Computed values

DFT-r2SCAN gives CaYPt₂ (Amm2) an a of 4.318 Å, a unit-cell edge length b of 3.887 Å, a length of lattice vector c of 10.67 Å, a volumetric mass density of 9.627 g/cm3 and a mean distance to the closest neighbouring atom of 2.867 Å. rev-vdW-DF2 predicts that Hf₃ZrCN₃ (Immm) has a theoretical band gap of 0.00 eV. DFT-PBEsol predicts that Ca₃Sn₂PbTe₆ (C2/m) (+1% equibiaxial strain in (001)) has an average volume per atom of 32.1 Å³ per atom. DFT-HSE06 predicts that calcium ferrate(VI) (I4₁/a) has a theoretical band gap of 3.06 eV. DFT-PBEsol predicts that Ru₂AlCu (R3̄m) has a bulk modulus of 224 GPa. PET-MAD-S 1.6 (machine-learned potential) gives MgZr₂Ge (P4/mmm) a minimum optical phonon frequency ω_min at the Γ point (imaginary modes negative) of 137.7 cm^-1. PET-OMAD-S (machine-learned potential) gives Na2Ga2S3Se (C2) a minimum optical phonon frequency ω_min at the Γ point (imaginary modes negative) of 65.12 cm^-1. DFT-r2SCAN predicts that Ca₄Au₂AsP (P2/m) has an a of 7.122 Å, a unit-cell edge length b of 4.332 Å, a length of lattice vector c of 7.505 Å, a volumetric mass density of 5.056 g/cm3, a mean distance to the closest neighbouring atom of 2.934 Å and a lattice angle β of the conventional cell of 110.6 degrees. WC gives MgAu₂Sn (Fm3̄m) an average volume per atom of 19.2 Å³ per atom. HSE06+BSE predicts that SrY₂F₈ (C2/m) has an Eb (lowest direct exciton) of 1.690 eV, an EX (lowest bright state) of 7.793 eV and a refractive index n at 589 nm with electron-hole interaction of 1.634. DFT-PBEsol predicts that Sr₂MnO₂Cl₂ (I4/mmm) ([001] axis strained uniaxially by +0.8%) has a near-Fermi-level density of states (DOS, window half-width ≈ 0.2 eV) of 0.322 states/eV per atom, a spin polarisation in the vicinity of the Fermi level of -71.59 %, a largest atomic spin magnetic moment of 3.478 μB, a ΔE vs. the undeformed cell of 0.208 meV/atom and an applied uniaxial stress (σ > 0 for tension) of 0.486 GPa. TASK predicts that Li₃RhO₄ (Cmmm) ((010) biaxial strain, ε∥ = +2%, ε⊥ = 0) has a magnetization M of 0.00 μB per atom. DFT-HSE06 predicts that Rb2K2SeS (Pmn21) has a theoretical band gap of 3.06 eV. DFT (LDA) gives MnCo (P6̄m2) a theoretical band gap of 0.00 eV. DFT (LDA) gives irarsite (IrAsS) (P213) a theoretical Eg^dir of 2.016 eV. DFT-PBEsol gives L10 iron platinum (in the RuPt lattice) (remark: without LO-TO splitting) a highest phonon wavenumber at q = 0 (without LO–TO splitting) of 202 cm^-1.